RuCo4Ni [Amm2], (010) slab, 6.3 Å thick by HSE → total magnetic moment per atom 1.7 Bohr magnetons per atom
Rb2NaAlH6 [Fm-3m], neutral V_Na, supercell size: 40 atoms by r²SCAN+D3(BJ) → calculated widest gap in the density of states around EF 3.136 eV, calculated energy gap between occupied and unoccupied states 0.000 eV
ZrSnS4 [C2/m], 2D sheet, 1-layer by LDA → ionization potential (IP) 6.8 eV
Mg3Au2Zn4 [C2/m], (010) surface, 4.3 Å film by N12 → density of states within about 0.2 eV of the Fermi energy 0.472 states/eV per atom
Sn2SSe3 [P3m1], Al substituting for Sn (site 1 of 4), 1 in 12 by PBEsol+D3(BJ) → calculated widest gap in the density of states around EF 0.318 eV, calculated energy gap between occupied and unoccupied states 0.000 eV
AuO [C2/c], (001) slab, 5.1 Å thick by LDA → ionization potential (IP) 6.5 eV
Al3BNAs2P [Cm] by GGA-PBEsol (remark: doubtful: it relaxed to a cell whose proportions differ from the given one's by over 8%) → ΔE_mix vs. Cm Al3BNP3 and Cm Al3BNAs3 -19.31 meV atom⁻¹
ordered Sc3Hf0.5Zr0.5O [Cm] by GGA-PBEsol → longitudinal acoustic velocity (polycrystalline average) 5.571 km/s, vt (polycrystal) 3.140 km/s, Debye temperature (elastic) 394.3 K
HfNbCSn [P63mc], (10-10) slab, 8.4 Å thick by r²SCAN → work function 3.8 eV
TbCoC [P42/mmc], Y_Tb, x_Y = 25% by GGA-PBEsol → density of states within about 0.4 eV of the Fermi energy 2.226 states/eV per atom, spin polarisation near the Fermi level -79.76 %, cell spin magnetic moment 19.85 μB, largest single-site spin moment (m_max) 5.957 μB
Fe2CoAl4 [I4/mmm], neutral Al_i, supercell size: 28 atoms by HSE (remark: doubtful: the average over energy may be far from the value at the Fermi level itself, and can even change the other way) → density of states within about 0.4 eV of the Fermi energy 0.236 states/eV per atom
Pd4Te [P-421c] by TM → calculated bandgap 0.0 eV
ScZrGe4 [Amm2], (010) surface, 7.6 Å film by r²SCAN → mean nearest-neighbour distance 2.617 Å, separation of the film's two opposite outermost atomic planes 6.507 Å, shortest nearest-neighbor distance 2.432 Å
Mo4C3 [R3m], neutral V_Mo (site 3 of 4), supercell size: 28 atoms by r²SCAN+SOC → density of states within about 0.4 eV of the Fermi energy 0.547 states/eV per atom
NaRhS2 [P-3m1] by HSE12s → compression modulus 78 GPa
SnTeS4, sheet by HISS → E_vac − E_CBM 5.0 eV